| Compound | Space group | System | Method | Result |
|---|---|---|---|---|
| PaPt3(0001) slab | P6_3/mmc, #194 | 5.0 Å thick film | DFT (PBEsol) | N(E) within ~0.2 eV of EF 0.567 states/eV per atom |
| Sc4AlGa3O12 | R3 | - | DFT (PBEsol) | conduction-band effective mass 0.53 m0 |